Computed values

Within PBE, SnGe7 (Pmm2, orthorhombic) (biaxial ε_∥ = -1.6%, (001) plane) is found to have a distance from tin to the furthest atom in its first coordination sphere of 2.765 Å and an out-of-plane strain ε_⊥ for the (001) orientation of 0.891 %. Sn3Ge3Si4 (Imm2, orthorhombic) (biaxial ε_∥ = +3.6%, (100) plane) was studied in PBE, where its distance from tin to the furthest atom in its first coordination sphere equals 2.708 Å and its out-of-plane strain ε_⊥ for the (100) orientation equals -2.120 %.